Calculated properties

At the PBEsol+D3(BJ) level, a substitutional iodine atom (ISe) in selenium in P3121, #152 (substituted fraction x = 1/27) (remark: doubtful: it includes the strain energy of another functional's geometry) shows a substitution energy E_sub of 0.43 eV.

At the r2SCAN+D3(BJ)-ATM level, a substitutional silicon impurity at the phosphorus site (SiP) in InPS4 in I-4, #82 (substituted fraction x = 1/5) shows a substitution energy E_sub of 0.07 eV.

According to optB88-vdW, In substituting for Au (next to 6 Ga and 3 Zn) in AuZnGa in P31m (1 in 9) (remark: doubtful: it includes the strain energy of another functional's geometry) has a substitution energy E_sub of 1.30 eV.

According to LDA, V substituting for Ti in 1T-TiS2 in P-3m1 (under +1% of biaxial strain in the (0001) plane, 1 in 9) (remark: doubtful: it includes the strain energy of another functional's geometry) has a substitution energy E_sub of 1.72 eV.

At the PBEsol level, a substitutional boron impurity at the silicon site (BSi) in MgZnSiO4 in Imma, #74 (substituted fraction x = 1/8) shows a substitution energy E_sub of 3.73 eV.

According to PBEsol, Sn substituting for Ga (site 2 of 3) in Ga3AlO6 in R3 (1 in 12) (remark: doubtful) has a substitution energy E_sub of 2.91 eV.

According to PBEsol, a substitutional oxygen impurity at the nitrogen site (O_{N}) in VMoN2 in P-3m1, #164 (substituted fraction x = 1/18) has a substitution energy E_sub of -1.14 eV.

According to PBE+D3(BJ), a substitutional germanium impurity at the bismuth site (GeBi) in BiSbS2I2 in Pmc21, #26 (substituted fraction x = 1/4) has a substitution energy E_sub of 1.11 eV.

At the PBE level, Hf substituting for Ta (site 2 of 2) in TiTa3C4 in Pmmm (1 in 12) shows a substitution energy E_sub of -0.63 eV.

According to PBEsol, a substitutional sulfur impurity at the nitrogen site (SN) in α-gallium nitride (-0.75% biaxial strain in the (0001) plane, 1/18 doping) has a substitution energy E_sub of 2.73 eV.

At the r2SCAN level, a substitutional phosphorus impurity at the carbon site (PC) in Si3C2Ge in I-4m2, #119 (substituted fraction x = 1/10) (remark: doubtful: it includes the strain energy of another functional's geometry) shows a substitution energy E_sub of 0.57 eV.

According to MACE-MPA-0 (machine-learned potential), a substitutional tungsten impurity at the molybdenum site (WMo) in NbMoSe4 in P-6m2, #187 (substituted fraction x = 1/4) (remark: doubtful: it includes the strain energy of another functional's geometry) has a substitution energy E_sub of 0.37 eV.

According to r2SCAN, a substitutional aluminum impurity at the silicon site (AlSi) (site 1 of 2) in SnSi2Ge3 in Pmn21, #31 (substituted fraction x = 1/8) has a substitution energy E_sub of 0.12 eV.

According to MACE-MPA-0 (machine-learned potential), a substitutional silver impurity at the iron site (AgFe) in MnFePtNi in P4mm, #99 (substituted fraction x = 1/8) has a substitution energy E_sub of 0.71 eV.

At the LDA level, a substitutional aluminum impurity at the germanium site (AlGe) in chalcopyrite magnesium germanium phosphide (substituted fraction x = 1/8) shows a substitution energy E_sub of 0.03 eV.

According to LDA, a substitutional carbon impurity at the nitrogen site (CN) (site 2 of 2) in In3NP2 in Pm, #6 (substituted fraction x = 1/4) (remark: doubtful: it includes the strain energy of another functional's geometry) has a substitution energy E_sub of 2.69 eV.

According to PBE, a substitutional bromine impurity at the sulfur site (BrS) in 1T-hafnium disulfide (-3% biaxial strain in the (0001) plane, 1/18 doping) (remark: doubtful: it includes the strain energy of another functional's geometry) has a substitution energy E_sub of 0.21 eV.

At the r2SCAN level, a substitutional chlorine impurity at the sulfur site (ClS) in MgSn2SSe2 in P-3m1, #164 (substituted fraction x = 1/4) (remark: doubtful) shows a substitution energy E_sub of 0.43 eV.

At the r2SCAN level, a substitutional molybdenum impurity at the vanadium site (Mo_{V}) in LuVS4 in I41/amd, #141 (substituted fraction x = 1/6) (remark: doubtful: it includes the strain energy of another functional's geometry) shows a substitution energy E_sub of 1.55 eV.

According to LDA, a substitutional germanium impurity at the gallium site (GeGa) (site 3 of 5) in InGa5P6 in P3m1, #156 (substituted fraction x = 1/15) (remark: doubtful: it includes the strain energy of another functional's geometry) has a substitution energy E_sub of 1.37 eV.

According to r2SCAN, Ga substituting for Si (site 7 of 7) in GeSi7 in Pm (1 in 28) has a substitution energy E_sub of 0.47 eV.

At the PBE level, a substitutional gallium impurity at the tin site (GaSn) in TiSnS4 in Imma, #74 (substituted fraction x = 1/6) (remark: doubtful: it includes the strain energy of another functional's geometry) shows a substitution energy E_sub of -0.08 eV.

At the PET-OMat-S (machine-learned potential) level, a substitutional bismuth impurity at the selenium site (BiSe) (site 3 of 4) in InGa3Se4 in P3m1, #156 (substituted fraction x = 1/16) (remark: doubtful: it includes the strain energy of another functional's geometry) shows a substitution energy E_sub of 1.95 eV.

At the revTPSS level, a substitutional tellurium impurity at the antimony site (TeSb) in Ga2AsSb in P3m1, #156 (substituted fraction x = 1/9) (remark: doubtful: it includes the strain energy of another functional's geometry) shows a substitution energy E_sub of 0.01 eV.

According to LDA, a substitutional sulfur impurity at the nitrogen site (SN) (next to 1 Ge and 3 Si) in GeSi2N4 in Imma, #74 (substituted fraction x = 1/16) (remark: doubtful: it includes the strain energy of another functional's geometry) has a substitution energy E_sub of 3.78 eV.

At the WC level, a substitutional tantalum impurity at the tungsten site (TaW) in HfWO4 in Cmmm, #65 (substituted fraction x = 1/4) (remark: doubtful: it includes the strain energy of another functional's geometry) shows a substitution energy E_sub of -3.23 eV.

According to r2SCAN, a substitutional arsenic impurity at the silicon site (AsSi) (next to 4 Si) in Ge2Si5C in I-4, #82 (substituted fraction x = 1/20) (remark: doubtful) has a substitution energy E_sub of 0.22 eV.

According to PBEsol, a substitutional silicon impurity at the gallium site (SiGa) (site 1 of 3) in Cu4InGa3O8 in P2/m, #10 (substituted fraction x = 1/6) has a substitution energy E_sub of -0.35 eV.

At the PBEsol level, Mn substituting for Ti (6-fold site) in Ti2NbCAs2 in P3m1 (1 in 8) shows a substitution energy E_sub of 1.38 eV.

At the PBEsol level, S substituting for Se in defect chalcopyrite HgGa2Se4 in I-4 (1 in 20) shows a substitution energy E_sub of -0.14 eV.

According to PBEsol, a substitutional antimony impurity at the silicon site (SbSi) (6-fold site) in Ge3Si3N8 in Imm2, #44 (substituted fraction x = 1/6) (remark: doubtful: it includes the strain energy of another functional's geometry) has a substitution energy E_sub of 5.67 eV.

According to SevenNet-l3i5 (machine-learned potential), a substitutional chlorine impurity at the oxygen site (ClO) (site 3 of 3) in GeSn3O8 in Immm, #71 (substituted fraction x = 1/16) has a substitution energy E_sub of 2.99 eV.